When trigonal SnSi5 [No. 156] (cell parameters taken from GeSi5) is calculated with DFT (LDA), the polycrystalline shear modulus in the Voigt-Reuss-Hill approximation is 48.84 GPa, the Young's modulus E in the Hill approximation is 128.2 GPa, the elastic stiffness constant C11 is 179.2 GPa, the elastic stiffness constant C12 is 88.97 GPa, the elastic stiffness constant C13 is 69.18 GPa and the elastic stiffness constant C33 is 211.0 GPa.

We ran MACE-MPA-0 (machine-learned potential) on TiMoN2 [Pmm2] and found that its polycrystalline shear modulus in the Voigt-Reuss-Hill approximation is 147.7 GPa, its Young's modulus E in the Hill approximation is 391.9 GPa, its VRH Poisson's ratio is 0.327, its longitudinal sound speed in the polycrystalline material is 8.890 km/s, its speed of sound (shear waves, polycrystal) is 4.510 km/s and its Debye temperature from elastic constants is 702.7 K.

When Y2MnNiPb2 [P-4m2] is calculated with PET-OMat-S (machine-learned potential), the polycrystalline shear modulus in the Voigt-Reuss-Hill approximation is 29.78 GPa, the Young's modulus E in the Hill approximation is 78.08 GPa, the elastic stiffness constant C11 is 108.5 GPa, the elastic stiffness constant C12 is 39.71 GPa, the elastic stiffness constant C13 is 51.80 GPa and the elastic stiffness constant C33 is 118.8 GPa.

We ran PET-OMat-S (machine-learned potential) on rhombohedral NbTaW2Mo4 [No. 166] and found that its polycrystalline shear modulus in the Voigt-Reuss-Hill approximation is 103.9 GPa, its Young's modulus E in the Hill approximation is 273.3 GPa, its elastic stiffness constant C11 is 380.0 GPa, its elastic stiffness constant C12 is 174.8 GPa, its elastic stiffness constant C13 is 186.6 GPa and its elastic stiffness constant C33 is 369.1 GPa.